First-principles data

Within DFT (LDA), a sheet of 3R-WS₂ (1L) is found to have an electron effective mass m* of 0.27 m_e.
The V_C⁰ defect in γ-MoC (36-atom simulation cell) was studied in DFT (r2SCAN), where its average displacement of first-nearest-neighbor atoms away from the defect site equals 0.020 Å and its largest atomic shift in the host crystal equals 0.032 Å.
Within DFT (PBE), the (001) surface of ramsdellite MnO2 (Pnma) (9.2 Å film) (remark: not the ground state) is found to have an ionization energy of 6.52 eV.
Within PW91, the (112̄0) surface plane of CuPt-ordered InGaP₂ (4.1 Å thick layer) is found to have a computed band gap Eg of 1.95 eV. In experiments on bulk Ga0.5In0.5P (CuPt-ordered, R3m), the band gap is 1.85 eV (298 K, ordered alloy, smallest gap observed).
A (110) film of CdSe (about 13 Å thick) was studied in DFT (PBE), where its ionization energy equals 5.71 eV.
HfZr2TiN4 (I4/mmm) was studied in DFT (PBEsol), where its DOS near EF (about ±0.4 eV) equals 0.369 states/eV per atom.
CsNaK₂Cl₄ (Amm2) was studied in DFT (LDA) (remark: doubtful), where its hole effective mass (harmonic mean over directions) equals 2.834 m_e.
HfSSe (P2₁/m) was studied in DFT (r2SCAN), where its computed minimum direct band gap equals 1.059 eV.